DFT results

| compound | symmetry | case | functional | remark | result |
|---|---|---|---|---|---|
| NbAu2 | P6/mmm | - | r2SCAN | - | D(E) averaged from about 0.2 eV below to about 0.2 eV above EF 0.287 states/eV per atom; average Fermi velocity 6.586 10⁵ m/s; orientationally averaged unscreened plasma frequency 4.653 eV; Drude plasma frequency for light polarized in the basal plane 3.013 eV; Drude plasma frequency for light polarized along c 6.840 eV; direction-averaged ρλ 17.35 10⁻¹⁶ Ω m² |
| tetragonal Ru4GeSi | P4/mmm | - | MACE-MPA-0 (machine-learned potential) | - | cell volume per atom 15.8 Å³/atom |
| rhombohedral Li3WO3F3 | R3 | - | r2SCAN | without LO-TO splitting | maximum zone-center phonon frequency (no LO-TO splitting) 949 cm⁻¹ |
| trigonal HfZr2S5Se | P3m1 | - | HSE06+D3(BJ) | - | calculated min. direct gap 1.903 eV |
| KInO2 | P63/mmc | +1% biaxial strain in the (11-20) plane | DSH | - | calculated min. direct gap 5.164 eV |
| tetragonal La-Ga-Al compound LaGaAl3 | I4mm | - | PET-MAD-S 1.6 (machine-learned potential) | without LO-TO splitting | maximum zone-center phonon frequency (no LO-TO splitting) 341 cm⁻¹ |
| cubic calcium fluoride bromide | F-43m | - | PBEsol | doubtful: the cell and its end members may not have kept one structure | ΔE_mix vs. Fm-3m CaF2 and Fm-3m CaBr2 321.5 meV per atom |
| Ag2InGaS4 | I-4 | - | r2SCAN | - | lattice parameter along the a axis 5.823 angstrom; lattice constant c 10.87 angstrom; density 4.761 g/cc; average nearest-neighbour interatomic distance 2.380 angstrom |
| orthorhombic Y-Ru-Ni-Zn compound Y2RuNiZn | Imm2 | +2% biaxial strain in the (001) plane, other dimensions held | r2SCAN | without LO-TO splitting | maximum zone-center phonon frequency (no LO-TO splitting) 184 cm⁻¹ |
| YAu2Ga3 | P6/mmm | - | r2SCAN | - | formation enthalpy -0.47 eV atom⁻¹ |
| rhombohedral lutetium scandium indium nitride (Lu2Sc3In2N7) | R3m | - | PBEsol | - | min. optical phonon freq. at Γ (imag. as negative) 50.71 cm⁻¹ |
| orthorhombic Ti-In compound Ti5In3 | Cmmm | - | HSE06 | - | formation enthalpy -0.14 eV atom⁻¹ |